First-principles data

At the rev-vdW-DF2 level, the band of the C-C stretch of CH3 bonded to C (mixed with the rock of CH3 bonded to C; skeletal bend at C bonded to three C and N; the highest in wavenumber of 3 such; 2 modes per cell) at the reacting site before the step O-H* + O-SiH2(NHtBu)* → (O)2SiH2* + tBuNH2 (earlier: SiH2(NHtBu)2 binds at O-H and loses NHtBu as tBuNH2) on a-InGaZnO4 surface at a coverage of 6.9 OH/nm² (cell area 1.2 nm²) (remark: not checked against measurements; one small patch, and a learned potential made the glass) shows an IR intensity per cell with the field normal to the surface of 17 km/mol.